alpha-alumina (space group #167), Ge_Al-Hᵢ complex, charge -1, spin 1/2, about C3 symmetry, nucleus: Al with 6 O at 1.80 to 1.99 Å, 3.83 Å from the atom with the most spin, mean of 3 alike by DFT-HSE06 → ²⁷Al quadrupolar coupling constant -4.72 MHz, η_EFG 0.62, Voronoi spin population of the atom 0.002 electrons, site-projected net spin of p character (PAW sphere) 0.001 electrons, integrated d spin density inside the atomic PAW sphere 0.001 electrons
wurtzite aluminum nitride, O_N-V_Al complex, charge 0, spin 1, about Cs symmetry, nucleus: Al with 4 N at 1.88 to 1.89 Å, 1.88 Å from the atom with the most spin, mean of 2 alike by r²SCAN on HSE06 geometries → ²⁷Al quadrupolar coupling constant 2.85 MHz, Voronoi spin population of the atom 0.002 electrons